DFT results

Task: estimate the r2SCAN+U result for Mo2NiBaO8 (R-3, no. 148).
Answer: site moments (Ni) 1.71 μB